Formula  Symmetry  Theory  Remark  Calculated band gap E_g [eV]  observed
CaScRuO6  P-31c  DFT (r2SCAN)  -  0.00  -
Zn2InSn2  P4/mbm  DFT (r2SCAN)  -  0.00  -
Zr2Ni2As3  C2/m  hybrid DFT (HSE06)  -  0.00  -
Sc2NiP  Amm2  DFT (r2SCAN)  -  0.00  -
La6Rh3Sn  P21/m  DFT (r2SCAN)  -  0.00  -
C3H4LiN7O  P-1  hybrid DFT (HSE06)  -  4.96  -
NaAc4AuO8  Cmmm  DFT (r2SCAN)  -  2.23  -
GeO2  P1  hybrid DFT (HSE06)  -  5.30  GeO2 (rutile, P42/mnm): band gap 4.6 eV
Nb2Ru3Si2  R3m  hybrid DFT (HSE06)  -  0.68  -
Co2SbAs  Pmmn  hybrid DFT (HSE06)  -  0.00  -
C17H18BrO2P  P-1  hybrid DFT (HSE06)  -  4.74  -
LuCmV2O8  I-4m2  hybrid DFT (HSE06)  -  3.98  -
Na2CoPt2O6  C2/m  hybrid DFT (HSE06)  -  3.11  -
CsNiGaF6  P312  r2SCAN+U  -  5.43  -
Tl3PmTb2S6  C2/m  hybrid DFT (HSE06)  4f levels left out  2.22  -
YScCu4  Immm  DFT (r2SCAN)  -  0.00  -
AgCu3Mn4O12  Im-3  hybrid DFT (HSE06)  -  0.36  -
Rb4U3O8(AsO4)2  P21/m  hybrid DFT (HSE06)  -  4.00  -
Gd2Pd2O5  P42/m  hybrid DFT (HSE06)  -  2.95  -
NiVSe4  Cm  hybrid DFT (HSE06)  -  0.00  -
Ti3AuC  Cmcm  DFT (r2SCAN)  -  0.00  -
FePd2Pt  P21/m  hybrid DFT (HSE06)  -  0.00  -
Tl2MnBrCl3  Immm  hybrid DFT (HSE06)  -  4.20  -
Sr2BiAlO6  Fm-3m  hybrid DFT (HSE06)  -  1.89  -